Computed values

Task: estimate the r2SCAN result for Na2MgCdCl6 (R3).
Answer: E(VB) − E(VB−1) 0.01 eV

Q: What does r2SCAN give for Li2GeF6 (P321)?
A: The E(VB) − E(VB−1) is 0.00 eV.

Q: What does r2SCAN give for tetragonal NiCs2H4 (No. 139)?
A: The E(VB) − E(VB−1) is 0.24 eV.

Task: estimate the r2SCAN result for orthorhombic NbCa3As3O (No. 62).
Answer: E(VB) − E(VB−1) 0.00 eV

Q: What does r2SCAN+rVV10 give for KBSe3 (Cc)?
A: The E(VB) − E(VB−1) is 0.38 eV.

Task: estimate the r2SCAN+rVV10 result for tetragonal Ca4Sb2Te (No. 122).
Answer: E(VB) − E(VB−1) 0.00 eV

Q: What does r2SCAN give for zircon-type scandium phosphate?
A: The E(VB) − E(VB−1) is 0.15 eV.

Task: estimate the r2SCAN result for triclinic RbLiTeO3·2H2O (No. 1).
Answer: E(VB) − E(VB−1) 0.57 eV

Q: What does r2SCAN+rVV10 give for SrSnS2 (P21/c)?
A: The E(VB) − E(VB−1) is 0.16 eV.

Q: What does r2SCAN give for orthorhombic Rb2BiI5O15 (No. 39)?
A: The E(VB) − E(VB−1) is 0.04 eV.

Q: What does r2SCAN+rVV10 give for gamma-Sr2GeSe4?
A: The E(VB) − E(VB−1) is 0.00 eV.

Q: What does r2SCAN give for monoclinic Ag5NaF6 (No. 12)?
A: The E(VB) − E(VB−1) is 0.03 eV.

Q: What does r2SCAN+rVV10 give for tetragonal Rb4AsCl (No. 141)?
A: The E(VB) − E(VB−1) is 0.00 eV.

Task: estimate the r2SCAN result for Ag2CuAsO4 (P1).
Answer: E(VB) − E(VB−1) 0.47 eV

Q: What does r2SCAN+rVV10 give for orthorhombic La2OTe2 (No. 72)?
A: The E(VB) − E(VB−1) is 0.08 eV.

Task: estimate the r2SCAN+rVV10 result for monoclinic PaAgSe3 (No. 12).
Answer: E(VB) − E(VB−1) 0.11 eV